Relaxed structures from a DFT study of interstitial H in amorphous Sn-Zn oxide (Sn:Zn = 1:1)

They can include metastable forms and reference structures, such as a clean host or a free molecule. Learned potentials proposed many of the starting structures, and made any amorphous part.

A periodic cell (HO93Sn31Zn31, charge +1), relaxed in r2SCAN:
156
Lattice="12.3863 0 0 0 12.3863 0 0 0 12.3863" pbc="T T T"
Zn 10.256 1.572 0.021
O 3.663 9.964 0.001
O 6.715 1.181 0.18
O 1.692 11.406 0.426
Zn 3.044 0.94 0.539
O 1.815 4.939 0.544
Zn 0.163 0.208 0.558
Sn 7.973 7.661 0.602
O 8.838 5.843 0.738
Zn 1.862 7.117 0.721
O 8.422 9.751 0.783
O 9.069 0.246 0.863
Zn 7.525 4.384 0.892
O 6.002 8.544 0.902
O 6.144 5.815 1.069
Sn 0.72 3.278 1.197
Zn 3.526 4.03 1.268
O 10.8 8.156 1.324
Sn 10.32 10.198 1.439
O 11.705 1.849 1.513
O 11.212 4.869 1.695
Sn 4.705 7.203 1.82
O 2.706 2.375 1.873
Sn 3.016 10.45 1.851
O 3.958 12.174 1.922
Sn 7.711 1.305 2.033
O 2.997 8.387 2.024
O 6.877 11.552 2.017
O 11.56 11.618 1.976
O 8.217 3.227 2.209
O 3.806 5.481 2.495
O 0.995 6.819 2.456
Zn 6.8 9.588 2.464
Sn 11.4 6.72 2.74
O 7.774 7.891 2.718
Zn 9.797 4.114 2.868
Zn 10.911 0.732 3.05
O 6.056 1.557 3.157
O 1.106 3.791 3.211
O 9.611 10.028 3.327
O 4.966 10.037 3.386
O 1.762 10.537 3.394
Sn 5.316 12.078 3.409
Zn 2.016 5.509 3.485
Zn 1.52 8.534 3.509
O 8.951 0.729 3.564
O 9.673 5.993 3.705
Zn 2.856 2.018 3.76
O 5.137 7.387 3.754
O 10.698 2.65 3.943
O 12.008 8.384 3.948
Zn 8.408 11.304 4.1
Zn 4.866 5.424 4.226
O 12.096 5.543 4.531
O 3.784 0.341 4.607
O 4.207 3.295 4.596
Sn 8.073 7.102 4.583
Zn 1.113 11.909 4.553
Sn 12.317 3.447 4.801
O 6.699 11.646 4.847
O 11.511 11.719 4.838
O 1.1 1.596 4.858
Zn 9.035 2.166 4.902
Zn 5.908 2.386 4.931
Sn 10.842 9.65 4.919
O 6.603 5.722 5.053
O 2.796 8.456 5.065
Sn 4.963 8.838 5.101
O 3.037 5.594 5.191
O 7.558 3.156 5.474
O 9.869 7.974 5.515
O 6.993 8.645 5.484
H 2.424 9.116 5.675
Sn 10.741 6.081 5.911
O 9.257 10.687 5.9
O 10.814 3.953 6.253
O 8.81 5.955 6.279
Sn 3.467 3.928 6.355
O 4.516 10.367 6.382
Zn 7.318 0.078 6.52
O 1.144 3.58 6.548
O 9.178 1.077 6.642
Zn 2.799 6.972 6.587
O 1.793 11.919 6.554
Sn 3.988 12.368 6.573
O 5.696 1.124 6.65
Sn 7.291 4.735 6.727
Sn 10.638 11.965 6.716
Zn 7.859 9.628 6.909
O 11.66 10.024 6.885
Sn 1.261 1.485 7.01
O 3.214 1.947 6.978
O 4.542 7.822 6.997
O 11.67 1.287 7.092
O 5.394 4.04 7.159
O 12.151 6.375 7.306
O 2.048 8.863 7.637
Sn 10.225 2.677 7.715
O 2.786 5.195 7.768
Zn 0.999 10.565 7.842
O 7.447 11.262 8.006
O 8.444 3.674 8.07
Zn 5.765 2.331 8.163
Sn 3.958 9.549 8.228
Sn 0.762 4.851 8.277
O 7.141 6.066 8.39
Zn 5.423 6.894 8.465
Zn 10.334 9.508 8.457
O 3.811 11.652 8.483
Zn 0.624 7.865 8.635
O 8.535 8.704 8.633
O 10.334 11.498 8.653
O 11.739 3.457 8.877
O 1.403 1.194 9.027
Zn 8.582 0.208 9.198
O 5.618 8.819 9.264
O 9.647 1.85 9.462
O 4.377 2.516 9.492
Zn 3.512 4.251 9.528
O 1.158 6.321 9.577
O 11.46 8.475 9.559
Zn 7.289 10.163 9.622
Zn 3.239 0.805 9.669
O 6.953 1.867 9.737
Sn 8.354 6.976 9.723
O 4.634 5.747 9.787
O 0.817 10.837 9.792
O 1.672 3.811 9.882
Sn 8.381 3.343 10.117
O 3.266 9.14 10.088
O 9.315 5.241 10.247
Sn 0.375 2.293 10.415
Zn 11.323 11.439 10.353
O 8.546 11.415 10.683
O 6.81 7.16 11.141
O 11.579 0.779 11.189
Sn 5.497 2.164 11.223
Zn 1.031 5.327 11.2
O 6.851 4.024 11.321
O 9.277 7.884 11.318
Sn 4.982 8.852 11.343
Sn 1.915 10.086 11.267
O 6.207 10.431 11.269
O 4.14 0.694 11.377
Sn 5.439 5.556 11.552
Sn 11.333 8.252 11.552
O 12 3.711 11.743
O 11.73 6.332 11.734
O 11.098 10.225 11.922
O 9.31 3.202 11.963
O 4.459 3.781 12.023
O 0.991 8.462 11.983
O 1.435 1.878 12.114
Sn 10.38 4.956 12.111
O 4.076 7.073 12.183
Sn 7.509 11.525 12.351

A periodic cell (HO93Sn31Zn31, charge +1), relaxed in HSE06:
156
Lattice="12.3863 0 0 0 12.3863 0 0 0 12.3863" pbc="T T T"
O 3.648 9.965 0.011
O 6.681 1.187 0.184
O 1.678 11.389 0.431
Zn 0.154 0.211 0.548
Zn 3.056 0.943 0.545
O 1.797 4.945 0.545
Sn 7.972 7.676 0.596
O 8.831 5.867 0.712
Zn 1.834 7.132 0.76
O 8.443 9.755 0.79
O 9.034 0.303 0.85
Zn 7.525 4.405 0.876
O 6.012 8.537 0.901
O 6.131 5.824 1.062
Sn 0.726 3.276 1.184
Zn 3.521 4.038 1.246
O 10.835 8.152 1.334
O 11.705 1.868 1.489
Sn 10.336 10.163 1.454
O 11.195 4.907 1.682
Sn 4.708 7.211 1.813
Sn 2.99 10.45 1.849
O 2.699 2.385 1.871
O 3.949 12.152 1.94
Sn 7.689 1.328 2.021
O 3.003 8.393 2.026
O 6.875 11.546 2.009
O 11.517 11.635 1.955
O 8.205 3.238 2.19
O 3.812 5.492 2.477
O 0.993 6.825 2.497
Zn 6.79 9.579 2.467
O 7.778 7.886 2.716
Sn 11.4 6.722 2.759
Zn 9.791 4.13 2.854
Zn 10.869 0.771 2.989
O 6.052 1.536 3.155
O 1.072 3.792 3.193
O 9.628 10.023 3.338
O 4.981 10.031 3.41
O 1.753 10.532 3.389
Sn 5.325 12.059 3.408
O 8.935 0.754 3.544
Zn 2.03 5.482 3.467
Zn 1.519 8.539 3.549
O 9.671 6.014 3.691
O 5.124 7.396 3.749
Zn 2.864 2 3.758
O 10.692 2.668 3.933
O 11.995 8.38 3.968
Zn 8.441 11.329 4.098
Zn 4.877 5.427 4.21
O 12.067 5.523 4.537
O 3.802 0.323 4.609
O 4.21 3.271 4.597
Sn 8.078 7.098 4.575
Zn 1.088 11.891 4.571
Sn 12.31 3.439 4.794
O 6.717 11.647 4.83
O 1.089 1.601 4.857
Zn 9.042 2.163 4.913
Zn 5.911 2.363 4.935
Sn 10.832 9.635 4.941
O 11.505 11.681 4.866
O 6.616 5.721 5.042
O 2.802 8.439 5.099
Sn 4.966 8.835 5.109
O 3.057 5.552 5.18
O 7.554 3.149 5.48
O 9.868 7.955 5.524
O 6.988 8.622 5.487
H 2.431 9.043 5.764
Sn 10.735 6.06 5.916
O 9.259 10.677 5.911
O 8.813 5.929 6.247
Sn 3.484 3.9 6.346
O 10.811 3.925 6.253
O 4.522 10.36 6.39
Zn 7.3 0.046 6.526
O 1.129 3.568 6.542
O 9.19 1.067 6.647
Zn 2.86 6.918 6.577
O 1.792 11.934 6.557
Sn 3.978 12.358 6.568
O 5.683 1.101 6.662
Sn 7.296 4.731 6.717
Sn 10.635 11.952 6.725
Zn 7.865 9.604 6.916
O 11.651 10.015 6.899
Sn 1.253 1.49 7.006
O 3.203 1.94 6.962
O 4.547 7.83 7.013
O 11.671 1.265 7.103
O 5.404 4.037 7.14
O 12.131 6.338 7.309
O 2.055 8.894 7.645
Sn 10.23 2.665 7.719
O 2.785 5.157 7.747
Zn 0.999 10.575 7.854
O 7.463 11.247 8.013
O 8.457 3.684 8.063
Zn 5.765 2.332 8.16
Sn 3.953 9.554 8.232
Sn 0.763 4.829 8.265
O 7.164 6.081 8.372
Zn 5.448 6.91 8.485
Zn 10.336 9.498 8.466
O 3.806 11.649 8.467
Zn 0.625 7.845 8.624
O 8.542 8.688 8.649
O 10.346 11.493 8.66
O 11.748 3.441 8.871
O 1.404 1.218 9.019
Zn 8.614 0.197 9.205
O 5.601 8.836 9.283
O 9.63 1.868 9.457
O 4.38 2.526 9.488
Zn 3.513 4.26 9.526
O 1.167 6.299 9.546
O 11.493 8.504 9.572
Zn 7.278 10.174 9.639
Zn 3.246 0.815 9.655
O 6.948 1.908 9.746
Sn 8.353 6.975 9.735
O 4.645 5.75 9.792
O 0.841 10.856 9.814
O 1.669 3.813 9.88
Sn 8.379 3.368 10.105
O 3.269 9.172 10.096
O 9.317 5.256 10.238
Sn 0.382 2.301 10.415
Zn 11.354 11.438 10.361
O 8.518 11.428 10.7
O 6.827 7.16 11.14
O 11.582 0.796 11.175
Sn 5.499 2.181 11.215
Zn 1.01 5.322 11.187
O 6.86 4.052 11.308
O 9.282 7.889 11.321
Sn 1.909 10.075 11.277
O 6.211 10.425 11.303
O 4.137 0.73 11.373
Sn 4.969 8.873 11.352
Sn 5.452 5.573 11.548
Sn 11.331 8.255 11.549
O 11.998 3.718 11.742
O 11.717 6.339 11.704
O 9.316 3.234 11.937
O 11.098 10.213 11.935
O 4.485 3.796 12.017
O 0.988 8.457 11.98
O 1.43 1.885 12.115
Sn 10.378 4.973 12.108
O 4.108 7.099 12.171
Zn 10.248 1.595 12.378
Sn 7.508 11.535 12.37

A periodic cell (HO93Sn31Zn31, charge +1), relaxed in r2SCAN:
156
Lattice="12.3863 0 0 0 12.3863 0 0 0 12.3863" pbc="T T T"
Zn 10.268 1.584 0.035
O 6.716 1.181 0.182
O 1.688 11.394 0.378
Zn 3.042 0.951 0.543
Zn 0.167 0.187 0.564
O 1.807 4.946 0.59
Sn 7.986 7.677 0.598
O 8.806 5.841 0.735
Zn 1.854 7.169 0.778
O 8.447 9.758 0.773
O 9.074 0.263 0.858
Zn 7.492 4.379 0.899
O 6.028 8.526 0.886
O 6.087 5.757 1.061
Sn 0.744 3.262 1.231
Zn 3.541 4.052 1.288
O 10.819 8.135 1.304
Sn 10.337 10.181 1.439
O 11.727 1.836 1.535
O 11.193 4.926 1.698
Sn 4.707 7.196 1.806
Sn 3.024 10.45 1.818
O 2.702 2.391 1.891
O 3.958 12.184 1.897
Sn 7.718 1.309 2.032
O 3.015 8.393 1.983
O 6.895 11.553 2.011
O 11.555 11.616 1.971
O 8.217 3.234 2.211
O 3.786 5.498 2.531
O 0.997 6.842 2.495
Zn 6.789 9.569 2.473
O 7.847 7.913 2.707
Sn 11.41 6.745 2.786
Zn 9.783 4.144 2.871
Zn 10.916 0.725 3.061
O 6.054 1.568 3.143
O 1.09 3.826 3.228
O 9.628 10.03 3.328
O 4.967 10.055 3.332
O 1.731 10.577 3.315
Sn 5.317 12.085 3.385
Zn 2.016 5.544 3.529
O 8.96 0.733 3.565
Zn 1.571 8.586 3.615
O 5.306 7.393 3.683
Zn 2.86 2.018 3.782
O 9.674 5.995 3.756
O 10.685 2.675 3.942
O 12.018 8.413 3.95
Zn 8.409 11.299 4.082
Zn 4.85 5.488 4.254
Zn 1.127 11.892 4.54
O 3.788 0.337 4.597
O 4.203 3.311 4.606
O 12.106 5.571 4.598
Sn 8.035 7.117 4.59
Sn 12.305 3.453 4.805
O 6.707 11.665 4.822
O 1.087 1.597 4.85
Zn 9.027 2.168 4.9
Zn 5.901 2.39 4.921
O 2.922 8.441 4.935
Sn 10.838 9.651 4.933
O 11.515 11.721 4.851
Sn 4.88 8.84 5.041
O 6.594 5.715 5.085
O 3.021 5.605 5.262
O 7.55 3.152 5.483
O 9.877 7.971 5.539
O 6.952 8.656 5.466
Sn 10.709 6.071 5.944
O 9.247 10.687 5.903
O 10.799 3.955 6.273
O 8.784 5.982 6.338
Sn 3.485 3.934 6.376
Zn 2.706 7.213 6.392
O 4.604 10.376 6.402
Zn 7.314 0.068 6.506
O 1.118 3.563 6.542
O 1.792 11.916 6.538
O 5.692 1.114 6.644
O 9.181 1.08 6.644
Sn 3.994 12.342 6.565
Sn 7.282 4.726 6.747
Sn 10.632 11.963 6.72
Zn 7.804 9.636 6.891
O 11.647 10.007 6.895
Sn 1.264 1.471 6.998
O 3.212 1.936 6.96
O 4.514 7.809 7.026
O 11.672 1.281 7.118
O 5.394 4.029 7.194
O 12.119 6.326 7.423
O 2.015 8.795 7.643
Sn 10.216 2.666 7.724
Zn 1.026 10.532 7.774
O 2.769 5.075 7.856
O 7.447 11.268 8.006
O 8.437 3.658 8.078
Zn 5.774 2.301 8.162
Sn 0.778 4.791 8.248
Sn 3.959 9.512 8.194
O 7.088 6.018 8.434
Zn 5.373 6.855 8.456
Zn 0.52 7.915 8.538
Zn 10.286 9.517 8.461
O 3.767 11.621 8.478
O 8.503 8.691 8.623
O 10.327 11.498 8.656
O 11.731 3.468 8.896
O 1.421 1.264 9.036
Zn 8.571 0.21 9.205
O 5.623 8.812 9.273
O 9.652 1.85 9.478
O 4.377 2.463 9.489
O 11.405 8.432 9.54
Zn 3.512 4.152 9.56
O 1.356 6.466 9.615
H 2.325 6.549 9.571
Zn 7.274 10.163 9.617
Zn 3.234 0.753 9.677
O 6.954 1.845 9.739
Sn 8.325 6.967 9.719
O 0.813 10.81 9.747
O 4.499 5.776 9.811
O 1.608 3.908 9.96
Sn 8.367 3.335 10.124
O 3.253 9.08 10.059
O 9.283 5.232 10.255
Zn 11.338 11.438 10.341
Sn 0.358 2.297 10.44
O 8.551 11.408 10.681
O 6.795 7.132 11.139
O 11.585 0.771 11.2
Sn 5.493 2.144 11.231
Sn 1.915 10.064 11.228
O 6.814 4.006 11.306
Zn 0.977 5.296 11.28
O 9.266 7.877 11.313
Sn 4.992 8.846 11.327
O 6.214 10.432 11.275
O 4.136 0.676 11.384
Sn 5.409 5.547 11.536
Sn 11.322 8.244 11.542
O 11.696 6.298 11.566
O 11.969 3.689 11.795
O 11.108 10.216 11.91
O 9.29 3.2 11.972
O 4.41 3.766 11.997
O 0.982 8.436 11.953
O 1.449 1.896 12.116
Sn 10.352 4.958 12.123
O 4.075 7.078 12.175
O 3.665 9.97 12.343
Sn 7.523 11.523 12.353

A periodic cell (HO93Sn31Zn31, charge +1), relaxed in HSE06:
156
Lattice="12.3863 0 0 0 12.3863 0 0 0 12.3863" pbc="T T T"
Zn 10.261 1.605 0.006
O 6.686 1.189 0.186
O 1.674 11.371 0.383
Zn 3.06 0.957 0.549
Zn 0.16 0.185 0.555
O 1.791 4.943 0.593
Sn 7.989 7.693 0.595
O 8.797 5.861 0.711
O 9.042 0.317 0.848
Zn 1.831 7.187 0.812
O 8.466 9.765 0.782
Zn 7.489 4.398 0.883
O 6.043 8.515 0.883
O 6.065 5.755 1.053
Sn 0.756 3.254 1.222
Zn 3.541 4.061 1.27
O 10.848 8.134 1.317
O 11.73 1.853 1.514
Sn 10.351 10.151 1.455
O 11.171 4.962 1.69
Sn 4.712 7.2 1.798
Sn 3.003 10.451 1.813
O 2.698 2.401 1.891
O 3.949 12.164 1.913
Sn 7.697 1.33 2.022
O 3.026 8.4 1.977
O 6.894 11.553 2.003
O 11.513 11.631 1.953
O 8.206 3.244 2.192
O 3.788 5.511 2.519
O 0.994 6.845 2.529
Zn 6.782 9.562 2.471
O 7.85 7.908 2.706
Sn 11.409 6.746 2.801
Zn 9.774 4.16 2.862
Zn 10.873 0.765 3
O 6.05 1.551 3.143
O 1.061 3.824 3.217
O 9.646 10.024 3.341
O 4.984 10.054 3.348
O 1.725 10.573 3.31
Sn 5.325 12.071 3.384
O 8.944 0.756 3.547
Zn 2.027 5.519 3.521
Zn 1.568 8.592 3.637
O 9.674 6.017 3.744
O 5.298 7.404 3.673
Zn 2.864 2.009 3.785
O 10.677 2.693 3.937
O 12.008 8.406 3.971
Zn 8.442 11.322 4.084
Zn 4.853 5.505 4.25
O 3.807 0.326 4.599
O 4.198 3.302 4.613
O 12.081 5.551 4.604
Sn 8.043 7.112 4.583
Zn 1.101 11.877 4.553
Sn 12.297 3.444 4.801
O 6.721 11.664 4.805
O 1.074 1.598 4.851
Zn 9.029 2.164 4.913
Zn 5.897 2.377 4.924
O 2.943 8.439 4.936
O 11.511 11.68 4.882
Sn 4.892 8.845 5.04
Sn 10.83 9.635 4.955
O 6.609 5.716 5.075
O 3.034 5.59 5.27
O 7.543 3.147 5.49
O 6.953 8.635 5.467
O 9.881 7.951 5.553
O 9.252 10.676 5.915
Sn 10.708 6.052 5.952
O 10.798 3.931 6.275
O 8.792 5.956 6.306
Sn 3.498 3.922 6.376
Zn 2.737 7.213 6.387
O 4.598 10.372 6.404
Zn 7.291 0.033 6.512
O 1.099 3.551 6.536
O 1.792 11.925 6.541
O 9.194 1.071 6.649
Sn 3.983 12.335 6.559
O 5.679 1.094 6.655
Sn 7.289 4.724 6.737
Sn 10.631 11.949 6.731
O 3.2 1.932 6.941
Zn 7.815 9.607 6.901
O 11.641 9.994 6.911
Sn 1.258 1.472 6.994
O 4.522 7.824 7.043
O 11.675 1.258 7.129
O 5.402 4.03 7.176
O 12.111 6.29 7.426
Sn 10.221 2.653 7.727
O 2.024 8.799 7.656
Zn 1.029 10.528 7.78
O 2.76 5.031 7.851
O 7.462 11.252 8.012
O 8.45 3.668 8.071
Zn 5.775 2.304 8.156
Sn 0.778 4.762 8.24
Sn 3.958 9.514 8.197
O 7.109 6.035 8.414
Zn 5.39 6.864 8.473
Zn 0.521 7.887 8.535
Zn 10.29 9.505 8.472
O 3.763 11.617 8.461
O 8.511 8.673 8.642
O 10.338 11.491 8.664
O 11.74 3.448 8.892
O 1.423 1.287 9.03
Zn 8.599 0.201 9.211
O 5.611 8.827 9.294
O 9.636 1.866 9.473
O 4.382 2.468 9.484
Zn 3.509 4.151 9.572
O 1.357 6.439 9.593
H 2.322 6.516 9.552
O 11.432 8.451 9.556
Zn 7.264 10.175 9.634
Zn 3.243 0.759 9.662
O 6.951 1.882 9.746
Sn 8.322 6.965 9.732
O 4.506 5.774 9.814
O 0.836 10.819 9.764
O 1.598 3.907 9.961
Sn 8.366 3.358 10.111
O 3.259 9.112 10.064
O 9.285 5.247 10.246
Zn 11.37 11.434 10.347
Sn 0.365 2.302 10.443
O 8.524 11.422 10.697
O 6.811 7.128 11.137
O 11.588 0.785 11.186
Sn 5.497 2.16 11.22
Sn 1.911 10.05 11.236
O 6.82 4.029 11.291
Zn 0.957 5.288 11.278
O 9.27 7.881 11.32
Sn 4.981 8.866 11.334
O 6.219 10.426 11.31
O 4.136 0.709 11.38
Sn 5.42 5.562 11.528
Sn 11.32 8.245 11.543
O 11.683 6.305 11.561
O 11.968 3.693 11.798
O 9.295 3.229 11.947
O 0.979 8.429 11.948
O 11.109 10.203 11.924
O 4.431 3.778 11.987
O 1.444 1.894 12.118
Sn 10.349 4.971 12.124
O 4.108 7.103 12.162
O 3.653 9.974 12.349
Sn 7.522 11.534 12.37

A periodic cell (HO93Sn31Zn31, charge +1), relaxed in r2SCAN:
156
Lattice="12.3863 0 0 0 12.3863 0 0 0 12.3863" pbc="T T T"
Zn 10.285 1.613 0.088
O 3.746 9.986 0.085
O 6.745 1.157 0.172
Zn 0.152 0.155 0.545
Zn 3.032 0.896 0.548
O 1.745 11.42 0.536
O 1.821 4.905 0.562
Sn 7.98 7.656 0.609
O 8.839 5.838 0.733
Zn 1.839 7.112 0.745
O 8.435 9.746 0.774
O 9.091 0.243 0.874
Zn 7.524 4.388 0.896
O 6.014 8.541 0.91
O 6.143 5.808 1.072
Sn 0.739 3.241 1.216
Zn 3.537 4.02 1.292
O 10.781 8.127 1.33
O 11.722 1.822 1.544
Sn 10.325 10.162 1.465
O 11.207 4.851 1.706
Sn 4.698 7.191 1.823
O 2.694 2.362 1.868
O 3.984 12.203 1.944
Sn 7.729 1.31 2.032
O 2.989 8.371 2.042
Sn 3.097 10.44 1.955
O 6.895 11.532 2.029
O 11.554 11.595 1.985
O 8.239 3.225 2.191
O 3.81 5.47 2.515
O 0.997 6.793 2.472
Zn 6.777 9.57 2.501
O 7.764 7.882 2.719
Sn 11.4 6.693 2.754
Zn 9.796 4.114 2.895
Zn 10.914 0.709 3.08
O 6.084 1.586 3.152
O 1.112 3.778 3.233
O 9.563 10.009 3.321
O 4.908 10.066 3.386
O 1.733 10.549 3.391
Sn 5.352 12.106 3.406
Zn 2.017 5.499 3.508
O 8.949 0.731 3.568
Zn 1.562 8.501 3.588
O 9.656 5.979 3.717
Zn 2.876 2.017 3.758
O 5.116 7.408 3.76
O 11.996 8.378 3.895
O 10.701 2.643 3.951
Zn 8.413 11.315 4.112
Zn 4.843 5.45 4.262
Zn 1.062 11.99 4.41
O 3.862 0.4 4.608
O 4.186 3.305 4.621
O 12.081 5.525 4.551
Sn 8.04 7.106 4.599
O 1.105 1.58 4.849
Sn 12.319 3.43 4.82
O 11.47 11.757 4.787
Zn 9.041 2.164 4.912
Zn 5.892 2.395 4.943
Sn 10.804 9.608 4.87
O 6.708 11.648 4.852
O 6.591 5.708 5.06
Sn 4.82 8.837 5.122
O 3.017 5.616 5.222
O 2.676 8.619 5.189
O 7.556 3.142 5.486
O 9.843 7.947 5.504
O 6.936 8.656 5.46
Sn 10.72 6.05 5.931
O 9.273 10.655 5.915
O 10.802 3.914 6.267
O 8.792 5.943 6.302
Sn 3.43 3.927 6.374
Zn 1.424 9.868 6.381
O 4.589 10.38 6.441
O 1.884 11.849 6.394
Zn 7.342 0.078 6.511
Zn 2.748 7.069 6.55
O 9.208 1.041 6.632
O 1.141 3.518 6.563
Sn 4.024 12.355 6.564
O 5.722 1.126 6.666
Sn 7.28 4.72 6.739
O 11.808 9.913 6.661
Sn 10.692 11.919 6.697
Zn 7.836 9.611 6.885
Sn 1.283 1.373 7.003
O 3.21 1.912 7.017
O 4.548 7.823 7.009
O 11.697 1.242 7.103
O 5.38 4.036 7.163
O 12.111 6.331 7.342
Sn 10.222 2.626 7.716
O 2.761 5.164 7.793
O 2.106 8.706 7.781
O 7.418 11.26 8.02
O 8.44 3.644 8.077
Zn 5.756 2.338 8.166
Sn 0.74 4.814 8.281
Sn 3.965 9.566 8.275
O 7.129 6.045 8.41
Zn 10.456 9.435 8.386
Zn 5.403 6.876 8.457
O 3.817 11.669 8.491
O 8.574 8.69 8.617
O 10.372 11.369 8.577
Zn 0.707 7.881 8.805
O 11.719 3.401 8.896
O 1.389 1.044 9.056
Zn 8.373 0.267 9.162
O 5.617 8.798 9.294
O 9.617 1.785 9.449
O 4.396 2.53 9.516
Zn 3.489 4.253 9.525
O 1.148 6.245 9.621
O 11.479 8.439 9.589
Zn 7.369 10.099 9.603
H 1.066 11.732 9.618
Zn 3.295 0.825 9.66
O 6.959 1.827 9.738
Sn 8.359 6.962 9.721
O 4.623 5.737 9.797
O 1.665 3.722 9.857
O 0.759 10.904 10.044
Sn 8.398 3.329 10.119
O 3.294 9.227 10.16
O 9.328 5.231 10.25
Sn 0.355 2.239 10.418
Zn 10.76 11.502 10.495
O 8.658 11.469 10.677
O 6.82 7.148 11.15
O 11.531 0.752 11.213
Sn 5.508 2.162 11.246
Zn 1.033 5.258 11.226
O 6.308 10.422 11.238
O 6.853 3.999 11.308
O 9.276 7.881 11.314
O 4.154 0.692 11.39
Sn 5.021 8.868 11.369
Sn 1.973 10.108 11.403
Sn 5.439 5.552 11.553
Sn 11.33 8.241 11.574
O 12.007 3.686 11.756
O 11.749 6.327 11.773
O 9.319 3.199 11.96
O 1 8.47 11.989
O 11.07 10.206 11.954
O 1.415 1.823 12.113
O 4.478 3.774 12.054
Sn 10.391 4.951 12.123
O 4.086 7.079 12.188
Sn 7.56 11.517 12.36

A periodic cell (HO93Sn31Zn31, charge +1), relaxed in HSE06:
156
Lattice="12.3863 0 0 0 12.3863 0 0 0 12.3863" pbc="T T T"
Zn 10.285 1.638 0.071
O 3.744 9.989 0.104
O 6.72 1.159 0.174
Zn 0.145 0.151 0.537
Zn 3.041 0.891 0.552
O 1.804 4.902 0.569
Sn 7.979 7.669 0.601
O 1.745 11.411 0.553
O 8.831 5.859 0.704
Zn 1.801 7.13 0.781
O 8.455 9.751 0.78
O 9.063 0.293 0.865
Zn 7.524 4.407 0.88
O 6.024 8.533 0.903
O 6.129 5.812 1.06
Sn 0.75 3.229 1.206
Zn 3.534 4.026 1.272
O 10.815 8.124 1.337
O 11.725 1.834 1.53
Sn 10.34 10.131 1.479
O 11.187 4.887 1.696
Sn 4.699 7.194 1.81
O 2.687 2.369 1.865
Sn 7.712 1.329 2.022
O 2.993 8.37 2.035
Sn 3.096 10.437 1.97
O 6.894 11.526 2.021
O 11.518 11.604 1.969
O 3.981 12.19 1.963
O 8.228 3.233 2.171
O 3.816 5.48 2.5
O 0.988 6.793 2.508
Zn 6.762 9.561 2.5
O 7.767 7.88 2.713
Sn 11.394 6.692 2.771
Zn 9.789 4.126 2.882
Zn 10.883 0.73 3.045
O 6.084 1.569 3.153
O 1.082 3.774 3.223
O 9.58 10.003 3.331
O 4.903 10.066 3.396
O 1.73 10.544 3.389
Sn 5.361 12.095 3.405
Zn 2.029 5.472 3.494
O 8.933 0.751 3.553
Zn 1.554 8.506 3.606
O 9.645 5.999 3.694
O 5.108 7.426 3.745
Zn 2.876 2.003 3.757
O 10.693 2.655 3.943
O 11.98 8.374 3.905
Zn 8.442 11.334 4.107
Zn 4.846 5.471 4.256
Zn 1.033 11.975 4.423
O 3.879 0.388 4.609
O 4.175 3.292 4.624
O 12.043 5.502 4.554
Sn 8.045 7.101 4.587
O 1.09 1.576 4.848
Sn 12.309 3.419 4.815
O 6.72 11.637 4.833
O 11.455 11.729 4.811
Zn 9.042 2.162 4.923
Zn 5.885 2.385 4.945
Sn 10.793 9.59 4.89
O 6.6 5.714 5.052
Sn 4.823 8.838 5.126
O 3.028 5.6 5.221
O 2.687 8.614 5.199
O 7.547 3.14 5.489
O 9.841 7.924 5.511
O 6.935 8.637 5.459
Sn 10.713 6.024 5.942
O 9.274 10.642 5.925
O 10.794 3.88 6.265
O 8.794 5.913 6.266
Sn 3.433 3.915 6.367
Zn 1.42 9.868 6.417
O 4.581 10.377 6.44
O 1.881 11.855 6.394
Zn 7.318 0.04 6.513
Zn 2.776 7.067 6.543
O 9.211 1.034 6.639
O 1.126 3.505 6.553
Sn 4.011 12.35 6.557
O 5.709 1.106 6.672
Sn 7.282 4.718 6.728
O 11.802 9.89 6.663
Sn 10.678 11.911 6.706
Zn 7.847 9.584 6.894
Sn 1.273 1.374 6.998
O 3.195 1.907 7
O 4.559 7.837 7.015
O 11.696 1.22 7.112
O 5.383 4.035 7.141
O 12.087 6.279 7.347
Sn 10.225 2.612 7.721
O 2.752 5.13 7.78
O 2.132 8.717 7.802
O 7.428 11.252 8.034
O 8.448 3.652 8.072
Zn 5.754 2.342 8.156
Sn 0.739 4.793 8.273
Sn 3.977 9.576 8.281
O 7.153 6.063 8.388
Zn 10.486 9.416 8.379
Zn 5.423 6.886 8.468
O 3.819 11.67 8.473
O 8.589 8.675 8.634
O 10.387 11.351 8.576
O 11.729 3.38 8.889
Zn 0.761 7.885 8.867
O 1.389 1.057 9.049
Zn 8.35 0.284 9.183
O 5.605 8.809 9.313
O 9.602 1.803 9.445
O 4.406 2.538 9.512
Zn 3.487 4.257 9.52
Zn 3.304 0.834 9.646
O 1.16 6.214 9.606
O 11.518 8.457 9.605
Zn 7.39 10.101 9.622
H 1.088 11.743 9.646
O 6.96 1.851 9.742
Sn 8.361 6.959 9.73
O 4.638 5.733 9.796
O 1.659 3.715 9.857
Sn 8.399 3.352 10.107
O 0.786 10.924 10.08
O 9.332 5.245 10.241
O 3.306 9.278 10.172
Sn 0.36 2.239 10.418
Zn 10.752 11.506 10.501
O 8.649 11.486 10.693
O 6.841 7.142 11.146
O 11.53 0.766 11.203
Sn 5.512 2.176 11.237
Zn 1.011 5.24 11.222
O 6.858 4.015 11.287
O 9.281 7.888 11.316
O 6.328 10.412 11.264
O 4.152 0.725 11.385
Sn 5.015 8.891 11.377
Sn 1.978 10.108 11.427
Sn 5.452 5.566 11.544
Sn 11.326 8.246 11.573
O 12.003 3.687 11.759
O 11.738 6.335 11.752
O 9.324 3.229 11.937
O 4.505 3.786 12.05
O 1.001 8.471 11.981
O 11.063 10.197 11.966
O 1.408 1.823 12.112
Sn 10.39 4.966 12.123
O 4.122 7.105 12.168
Sn 7.567 11.524 12.378
